cubic MnRhCoGa (space group F-43m), (110) surface, t_film = 4.1 Å by PBEsol+DMFT => largest lasting moment of a d shell in the paramagnet 3.772 μB, largest instantaneous moment of a d shell 3.895 μB
trigonal Fe5Co (space group P-3m1), substitutional Zn on the Fe site (site 2 of 5), with 10% zinc by PBEsol+DMFT => largest lasting moment of a d shell in the paramagnet 1.658 μB, largest instantaneous moment of a d shell 2.354 μB
rhombohedral MgCoO3 (space group R-3), (0001) surface, t_film = 18.0 Å by PBEsol+DMFT => largest lasting moment of a d shell in the paramagnet 1.002 μB, largest instantaneous moment of a d shell 1.557 μB
monoclinic Mn2Au4Pd3 (space group C2/m) by PBEsol+DMFT (remark: not the ground state) => largest lasting moment of a d shell in the paramagnet 4.047 μB, largest instantaneous moment of a d shell 4.122 μB
orthorhombic RuIrO4 (space group Cmmm), (010) surface, t_film = 9.5 Å by PBEsol+DMFT => largest lasting moment of a d shell in the paramagnet 0.398 μB, largest instantaneous moment of a d shell 1.484 μB, mass enhancement of the quasiparticles 1.240
tetragonal Co2Pd2Ni (space group I4mm) by PBEsol+DMFT => largest lasting moment of a d shell in the paramagnet 1.475 μB, largest instantaneous moment of a d shell 1.856 μB, mass enhancement of the quasiparticles 3.516
monoclinic Sn2Cr3Se8 (space group C2/m), neutral vacant Sn site, cell size N_atoms = 26 by PBEsol+DMFT => largest lasting moment of a d shell in the paramagnet 3.324 μB, largest instantaneous moment of a d shell 3.544 μB
monoclinic NbVSe4 (space group C2/m) by PBEsol+DMFT => largest lasting moment of a d shell in the paramagnet 0.982 μB, largest instantaneous moment of a d shell 2.011 μB, mass enhancement of the quasiparticles 1.810
trigonal Co2Pt3Ni (space group P-3m1), (0001) surface, t_film = 6.4 Å by PBEsol+DMFT => largest lasting moment of a d shell in the paramagnet 1.759 μB, largest instantaneous moment of a d shell 1.973 μB
monoclinic RhPO5 (space group C2/c) by PBEsol+DMFT => largest lasting moment of a d shell in the paramagnet 0.433 μB, largest instantaneous moment of a d shell 1.494 μB
orthorhombic Ga2MnWO8 (space group Cmmm), neutral vacant O site (next to 2 Ga and 1 W), cell size N_atoms = 24 by PBEsol+DMFT => largest lasting moment of a d shell in the paramagnet 3.865 μB, largest instantaneous moment of a d shell 3.951 μB
trigonal Zr2TiSn2Se10 (space group P3m1) by PBEsol+DMFT => largest lasting moment of a d shell in the paramagnet 0.051 μB, largest instantaneous moment of a d shell 1.435 μB
β-lithium orthotantalate, substitutional Ni on the Li site (site 1 of 3), site fraction 1/12 by PBEsol+DMFT => largest lasting moment of a d shell in the paramagnet 0.964 μB, largest instantaneous moment of a d shell 1.033 μB
β-cobalt, substitutional Be, site fraction 1/27 by PBEsol+DMFT => largest lasting moment of a d shell in the paramagnet 0.644 μB, largest instantaneous moment of a d shell 1.576 μB
Hf3TiO8 (space group Pm), P substituting for O (site 4 of 8), 1 in 32 by PBEsol+DMFT => largest lasting moment of a d shell in the paramagnet 0.424 μB, largest instantaneous moment of a d shell 1.242 μB
tetragonal AgAu2VSe4 (space group P-42m) by PBEsol+DMFT => largest lasting moment of a d shell in the paramagnet 0.157 μB, largest instantaneous moment of a d shell 1.781 μB
MnAu3, (0001)-oriented film, ~9 Å thick, outermost Au replaced by Cu by PBEsol+DMFT => largest lasting moment of a d shell in the paramagnet 3.946 μB, largest instantaneous moment of a d shell 4.003 μB
Fe5Co2Pt2Ni (space group P4mm), (110) surface, 3.8 Å film by PBEsol+DMFT => largest lasting moment of a d shell in the paramagnet 2.904 μB, largest instantaneous moment of a d shell 3.016 μB
rhombohedral MnCr2GeTe6 (space group R3) by PBEsol+DMFT => largest lasting moment of a d shell in the paramagnet 3.329 μB, largest instantaneous moment of a d shell 3.561 μB
Sc2NiAl (space group P4/mmm) by PBEsol+DMFT => largest lasting moment of a d shell in the paramagnet 0.088 μB, largest instantaneous moment of a d shell 1.028 μB, mass enhancement of the quasiparticles 1.128
SrCo2Ga2, (100)-oriented film, around 10 Å in thickness by PBEsol+DMFT => largest lasting moment of a d shell in the paramagnet 0.881 μB, largest instantaneous moment of a d shell 1.520 μB, mass enhancement of the quasiparticles 2.022
tetragonal HfVAu4 (space group P4/mmm), (110) surface, t_film = 4.9 Å by PBEsol+DMFT => largest lasting moment of a d shell in the paramagnet 2.877 μB, largest instantaneous moment of a d shell 3.152 μB
hexagonal La6RhTe2 (space group P-62m) by PBEsol+DMFT => largest lasting moment of a d shell in the paramagnet 0.051 μB, largest instantaneous moment of a d shell 1.220 μB
VInF3 (space group C2/m) by PBEsol+DMFT => largest lasting moment of a d shell in the paramagnet 2.943 μB, largest instantaneous moment of a d shell 2.996 μB